First-principles data

Q: What does PBEsol give for the tetragonal (P42/nmc) phase of Hf0.5Zr0.5O2 doped with Mg on 3.12% of cation sites, with 1.56% of the O sites vacant for charge compensation (coherent with the (111) plane of the polar phase at 0% biaxial strain, in its own most stable orientation, one SQS supercell (Zr16Hf15MgO63)) (remark: not checked against measurements)?
A: The calculated band gap (counting any defect levels) is 4.13 eV.

Task: estimate the r2SCAN+rVV10 result for (Al, Ta)-codoped t-HfO2 (P42/nmc) with dopants on 6.25% and 6.25% of cation sites, respectively (coherent with the (001) plane of the polar phase at 0% biaxial strain, in its own most stable orientation, one SQS supercell (Hf28Al2Ta2O64)) (remark: not checked against measurements; the tetragonal cell is distorted, and is tetragonal only on average).
Answer: calculated band gap (counting any defect levels) 4.31 eV

Task: estimate the r²SCAN result for polar orthorhombic (Pca21) ZrO2 with La on 12.5% of the cation sites and compensating vacancies on 3.12% of the O sites, with the dopants filling adjacent cation planes in turn, normal to the polar phase's a axis (stress-free, Zr28La4O62 cell) (remark: not checked against measurements; a more distorted form of the stress-free polar phase is lower).
Answer: calculated band gap (counting any defect levels) 4.14 eV

Task: estimate the DD-PBE0 on r2SCAN+rVV10 geometries result for rutile TiO2 (I-4 phase, (001) film under 25% of the coherent epitaxial strain for WO2) (remark: not checked against measurements; its symmetry isn't settled).
Answer: calculated band gap 3.11 eV

Q: What does HSE06 give for wurtzite Al0.75Sc0.25N carrying Si on the cation sublattice at 4.17% site occupancy and C on the anion sublattice at 4.17% site occupancy (zero stress, one Al34Sc12Si2C2N46 special quasirandom structure (SQS)) (remark: this method missed its lab check)?
A: The calculated band gap (counting any defect levels) is 4.17 eV.

Q: What does LDA give for Ga-substituted wurtzite Al0.75Sc0.25N (25% cation-site substitution) (zero stress, one Al24Sc12Ga12N48 special quasirandom structure (SQS)) (remark: the same calculation in HSE06 missed its lab check)?
A: The calculated band gap (counting any defect levels) is 3.44 eV.

Q: What does HSE06 on r2SCAN+rVV10 geometries give for Pca21 La:HfO2 (6.25% La on the cation sublattice, 1.56% compensating V_O on the O sublattice, dopants filling adjacent (001) cation planes in sequence) (zero stress, Hf30La2O63 supercell, lowest-energy unconstrained polarization switching path found for 32 formula units)?
A: The calculated band gap (at the transition state) is 4.95 eV.

Q: What does rev-vdW-DF2 give for 2L SnS2 with parallel AbC BcA stacking (stacking listed bottom to top, anions in uppercase) (remark: not checked against measurements)?
A: The calculated band gap is 1.24 eV.

Q: What does HSE06 on r2SCAN+rVV10 geometries give for polar orthorhombic ZrO2 with both Ge substitution (6.25% of cation sites) and uncompensated O-site vacancies (1.56% of O sites) (unstressed, one Zr30Ge2O63 SQS, uniform polarization inversion, polar → tetragonal → reversed polar)?
A: The calculated band gap (at the transition state) is 4.03 eV.

Q: What does DD-PBE0 on r2SCAN+rVV10 geometries give for (In, Sb) co-doped anatase TiO2 (4 In_Ti + 4 Sb_Ti in 8 f.u.) (stress-free I-4m2 cell, most stable atomic arrangement found) (remark: not checked against measurements)?
A: The calculated band gap is 3.58 eV.

Q: What does HSE06 on r2SCAN+rVV10 geometries give for polar orthorhombic (Pca21) ZrO2 with Sc on 6.25% of the cation sites and Nb on 6.25% of the cation sites (stress-free, one quasi-random Zr28Sc2Nb2O64 cell, uniform polarization reversal through the tetragonal structure)?
A: The calculated band gap (at the transition state) is 4.86 eV.

Task: estimate the HSE06 on r2SCAN+rVV10 geometries result for In-doped zinc-blende GaN (25% of cations replaced) (zero stress, one Ga36In12N48 special quasirandom structure (SQS)) (remark: this method missed its lab check).
Answer: calculated band gap (counting any defect levels) 2.17 eV

Task: estimate the HSE06 on r2SCAN+rVV10 geometries result for monolayer InSe on a polar monolayer of α-In2Se3-type Al2Te3 (1×1 on 1×1 cells, the polar layer strained to fit, the polar layer's dipole towards InSe, which lies on its fourfold side) (remark: not checked against measurements).
Answer: calculated band gap 0.42 eV

Task: estimate the HSE06 on r2SCAN+rVV10 geometries result for polar o-HfO2 with 3.12% of the cations replaced by Sr and 1.56% of the O sites left vacant as compensation ((111)-oriented film at -3% epitaxial strain, biaxial, one Hf31SrO63 special quasirandom structure, uniform switching through the Pbcm phase, oxygen ions passing through the cation planes).
Answer: calculated band gap (at the transition state) 5.05 eV

Task: estimate the HSE06 on r2SCAN+rVV10 geometries result for titanium-doped ZrO2 in the polar Pca2_1 phase, Ti on 6.25% of cation sites (coherent with the (111) plane of the polar phase at -1% biaxial strain, in its own most stable orientation, one SQS supercell (Zr30Ti2O64)) (remark: not checked against measurements).
Answer: calculated band gap (counting any defect levels) 4.72 eV

Q: What does HSE06 on r2SCAN+rVV10 geometries give for polar o-HfO2 with 6.25% of the cations replaced by Mn and 3.12% of the O sites left vacant as compensation (zero stress, one Hf30Mn2O62 special quasirandom structure (SQS)) (remark: not checked against measurements)?
A: The calculated band gap (counting any defect levels) is 3.60 eV.

Task: estimate the r²SCAN result for polar o-Hf0.5Zr0.5O2 with 18.8% of the cations replaced by In and 4.69% of the O sites left vacant as compensation (zero stress, one Hf13Zr13In6O61 special quasirandom structure (SQS)) (remark: not checked against measurements; the polar phase is strongly distorted; a more distorted form of the stress-free polar phase is lower).
Answer: calculated band gap (counting any defect levels) 3.67 eV

Q: What does HSE06 on r2SCAN+rVV10 geometries give for GaN in the flat-layer P6_3/mmc-type hexagonal structure (planarity imposed), with Mg on 8.33% and Hf on 8.33% of cation sites (zero stress, one Ga40Mg4Hf4N48 special quasirandom structure (SQS)) (remark: this method missed its lab check)?
A: The calculated band gap (counting any defect levels) is 2.57 eV.

Q: What does HSE06 on r2SCAN+rVV10 geometries give for N-doped Pca2₁ HfO2 with N substituting on 3.12% of the anion sublattice and compensating O vacancies on 1.56% of O sites (zero stress, Hf32O61N2 supercell, lowest-energy unconstrained polarization switching path found for 32 formula units)?
A: The calculated band gap (at the transition state) is 4.85 eV.

Task: estimate the LDA result for calcium and silicon co-doped zinc blende AlN, 4.17 at.% Ca and 4.17 at.% Si on the cation sublattice (zero stress, one Al44Ca2Si2N48 special quasirandom structure (SQS)) (remark: the same calculation in HSE06 missed its lab check).
Answer: calculated band gap (counting any defect levels) 2.02 eV

Q: What does HSE06 on r2SCAN+rVV10 geometries give for GaN in the flat-layer P6_3/mmc-type hexagonal structure (planarity imposed), with Ca on 25% and Zr on 25% of cation sites (zero stress, one Ga24Ca12Zr12N48 special quasirandom structure (SQS)) (remark: this method missed its lab check)?
A: The calculated band gap (counting any defect levels) is 2.15 eV.

Q: What does HSE06 on r2SCAN+rVV10 geometries give for HfO2 in the monoclinic P21/c phase (epitaxially strained to the (001) plane of the polar phase at -3% biaxial strain, in its own lowest-energy orientation) (remark: not checked against measurements)?
A: The calculated band gap is 5.73 eV.

Task: estimate the r²SCAN result for monoclinic (P21/c) ZrO2 with Y on 6.25% of the cation sites, Gd on 6.25% of the cation sites and compensating vacancies on 3.12% of the O sites (stress-free, one quasi-random Zr28Y2Gd2O62 cell) (remark: not checked against measurements; 4f levels left out).
Answer: calculated band gap (counting any defect levels) 4.03 eV

Q: What does HSE06 on r2SCAN+rVV10 geometries give for B-substituted wurtzite AlN (16.7% cation-site substitution) ((0001) layer, -3% biaxial strain, one quasi-random Al40B8N48 structure, lowest polarization-inversion path found with no constraint on the path, 48 formula units)?
A: The calculated band gap (at the transition state) is 5.17 eV.

Q: What does HSE06 on r2SCAN+rVV10 geometries give for the Ruddlesden–Popper (RP) compound Sr2TiO4 ((001) film at -3% biaxial strain, space group Cmce) (remark: not checked against measurements)?
A: The calculated band gap is 3.84 eV.

Q: What does r2SCAN+rVV10 give for polar o-Hf0.5Zr0.5O2 with 6.25% of the cations replaced by Gd and 1.56% of the O sites left vacant as compensation ((001) thin film under -2% biaxial strain, one quasirandom Hf15Zr15Gd2O63 supercell) (remark: not checked against measurements; 4f levels left out)?
A: The calculated band gap (counting any defect levels) is 3.79 eV.

Q: What does r²SCAN give for In-substituted wurtzite AlN (8.33% cation-site substitution) ((0001) thin film under -1% biaxial strain, one quasirandom Al44In4N48 supercell) (remark: the same calculation in HSE06 missed its lab check)?
A: The calculated band gap (counting any defect levels) is 4.16 eV.

Q: What does HSE06 on r2SCAN+rVV10 geometries give for the P21/c monoclinic phase of Hf0.5Zr0.5O2 with Dy dopants at 18.8% of cation sites and charge-neutralizing O vacancies at 4.69% of sites (zero stress, one Hf13Zr13Dy6O61 special quasirandom structure (SQS)) (remark: not checked against measurements; 4f levels left out)?
A: The calculated band gap (counting any defect levels) is 5.23 eV.

Task: estimate the LDA result for Pca21-phase ZrO2 with scandium on 6.25% of its cation sites, 1.56% of its O sites vacant to compensate and a further 1.56% vacant without compensation (zero stress, one Zr30Sc2O62 special quasirandom structure (SQS)) (remark: not checked against measurements).
Answer: calculated band gap (counting any defect levels) 1.25 eV

Task: estimate the HSE06 on r2SCAN+rVV10 geometries result for polar o-Hf0.5Zr0.5O2 with 12.5% of the cations replaced by Lu and 3.12% of the O sites left vacant as compensation (zero stress, single Hf14Zr14Lu4O62 SQS, homogeneous polarization switching via Pbcm, O ions crossing the cation planes).
Answer: calculated band gap (at the transition state) 4.81 eV

Task: estimate the LDA result for polar orthorhombic (Pca21) Hf0.5Zr0.5O2 with uncompensated vacancies on 1.56% of the O sites ((111) film at 0% biaxial strain, one quasi-random Hf16Zr16O63 cell) (remark: not checked against measurements).
Answer: calculated band gap (counting any defect levels) 1.40 eV

Q: What does HSE06 on r2SCAN+rVV10 geometries give for the polar Pca2₁ phase of Hf0.5Zr0.5O2 with 12.5 cat.% In and 12.5 cat.% Ta (zero stress, one Hf12Zr12In4Ta4O64 special quasirandom structure (SQS)) (remark: not checked against measurements)?
A: The calculated band gap (counting any defect levels) is 5.23 eV.